First-principles data

a learned potential (on structures that it relaxed and DFT didn't) gives RbNaLaTaO5 in P4/nmm, no. 129 (ion: Na, by: vacancy, directions: 1) a ML-potential V_Na hopping barrier E_mig for the easiest percolating pathway of 2.84 eV.